At the r²SCAN level, BeGa$_{2}$SiN$_{4}$ (No. 31) shows a total magnetic moment per atom of 0.00 μB/atom.
According to r²SCAN+U, Ba$_{2}$NiPdO$_{5}$ (No. 2) has a volume per atom of 16.1 Å³/atom.
At the r²SCAN level, HfTi$_{5}$C$_{6}$ (No. 12) shows a volume per atom of 10.6 Å³/atom.
At the r²SCAN level, La$_{3}$InO$_{6}$ (No. 36) shows a total magnetic moment per atom of 0.00 μB/atom.
According to r²SCAN, RuCuZn$_{2}$ (No. 225) has a total magnetic moment per atom of 0.00 μB/atom.
At the r²SCAN level, FeOsO$_{4}$ (No. 13) shows a total magnetic moment per atom of 0.00 μB/atom.
According to r²SCAN, BaYGe$_{2}$ (No. 12) has a heat of formation of -0.81 eV per atom.
At the r²SCAN+rVV10 level, TiCoZnSb2 (P21/m) shows a volume per atom of 21.2 Å³/atom.
At the r²SCAN level, Cs$_{3}$Li$_{2}$Al$_{3}$TiF$_{18}$ (No. 160) shows a D$_{calc}$ of 3.28 g/cm^3 and an E$_{coh}$ of 4.94 eV per atom.
According to r²SCAN, the (100) surface of Co3MnO8 (Cmmm) has a specific surface energy of 1.07 J/m2.
At the r²SCAN level, ramsdellite MnO2 (Pnma) shows a modulus of rigidity (G) of 87 GPa and an elastic modulus of 220 GPa.
According to r²SCAN+rVV10, Cu$_{2}$Hg$_{2}$SnO$_{5}$ (No. 15) has a heat of formation of -0.94 eV per atom.
At the r²SCAN level, Bi$_{4}$O$_{5}$S (No. 60) shows a total magnetic moment per atom of 0.00 μB/atom.
According to r²SCAN+rVV10, CuMgCrTe$_{3}$ (No. 11) (remark: the magnetic order is undecided) has a total magnetic moment per atom of 0.50 μB/atom.
At the r²SCAN+rVV10 level, In2V2Te5 (P-6m2) (remark: the magnetic order is undecided) shows a max. atomic moment of 2.17 μ_B, a J$_{s}$ of 0.18 T, an absolute value of the spin polarization at E$_{F}$ of 82 % and an energy of the lowest non-ferromagnetic order relative to the ferromagnetic state of 0.0 meV per magnetic atom.
According to HSE, YZrO$_{2}$N (No. 164) has a calculated E$_{g}$ of 3.25 eV.
At the r²SCAN level, RhSCl (No. 216) shows a modulus of rigidity (G) of 19 GPa and an elastic modulus of 50 GPa.
According to r²SCAN+rVV10, FeTe (No. 194) has a heat of formation of 0.05 eV per atom.
At the a learned potential, on a structure that the potential relaxed and DFT didn't level, Mg$_{2}$BCO$_{5}$NH$_{2}$ (No. 30) shows a volume after relaxation with a machine-learning interatomic potential instead of DFT of 12.55 Å³/atom, a MLIP formation energy (MLIP-relaxed structure, no DFT relaxation) of -1.972 eV per atom and an energy relative to competing phases from a machine-learning potential, on a geometry optimized with the potential but not with DFT of 91 meV/atom.
At the r²SCAN+U level, V$_{8}$O$_{9}$ (No. 167) shows a D$_{calc}$ of 5.27 g/cm^3 and an E$_{hull}$ (compound itself excluded from the hull) of 40 meV/atom.
At the r²SCAN level, LiAgF4 (C2/m) shows a total magnetic moment per atom of 0.00 μB/atom.
According to PBE0, Ca4Pd3RhF16 (P-1) has a max. atomic moment of 0.52 μ_B and a J$_{s}$ of 0.00 T.
At the r²SCAN level, Y$_{3}$VC$_{2}$N$_{2}$ (No. 194) shows a heat of formation of -1.24 eV per atom.
According to r²SCAN+rVV10, SrAg$_{3}$GaSe$_{4}$ (No. 29) has a calculated direct band gap of 1.39 eV.